Calculated properties

Co solute at the Σ5(210)[001] STGB in fcc Rh, site of lowest segregation energy, one solute atom per 0.81 nm²
functional: r2SCAN
shortest Co-Rh distance from the solute: 2.33 Å
Bader charge of the Co solute: 0.45 e
Hirshfeld magnetic moment of the Co solute: 2.14 μB
Voronoi volume of the Co solute: 13.7 Å³